r²SCAN run on monoclinic SbSc5Se5 (C2/m) finished: mean Bader basin volume (Sc) = 11.3 Å³, mean Bader basin volume (Sb) = 35.1 Å³, mean Bader basin volume (Se) = 32.2 Å³